Calculated properties

According to TM, trigonal C2KPtRb in No. 156 has a mean electron effective mass of 0.28 m_e.
According to r2SCAN+D3(BJ), orthorhombic Al3AsIn2P4 in No. 44 (remark: doubtful) has a mean electron effective mass of 0.34 m_e.
At the rev-vdW-DF2 level, GaAlTeS in P3m1 shows a mean electron effective mass of 0.20 m_e.
At the r²SCAN level, orthorhombic CdP2Sr2 in No. 36 shows a mean electron effective mass of 0.19 m_e.
At the LDA (VWN) level, rhombohedral CaO2Sr in No. 166 shows a mean electron effective mass of 0.53 m_e.
According to PBEsol, trigonal Mg4S3Se3Zn2 in No. 156 has a mean electron effective mass of 0.18 m_e.
At the SOGGA level, rhombohedral AlGaMg3O6 in No. 160 shows a mean electron effective mass of 0.32 m_e.
At the r²SCAN level, monoclinic BiLuO4 in No. 15 shows a mean electron effective mass of 0.29 m_e.
According to PBEsol, Mg4HgSTe4 in R3m has a mean electron effective mass of 0.10 m_e.
According to LDA, rhombohedral Cs3KO6Pb4 in No. 146 has a mean electron effective mass of 0.41 m_e.
According to PBEsol, tetragonal Bi2CsMg4Sb in No. 123 (remark: doubtful) has a mean electron effective mass of 0.23 m_e.
According to r2SCAN+D4, BaMg2P2O8 in R-3 has a mean electron effective mass of 0.44 m_e.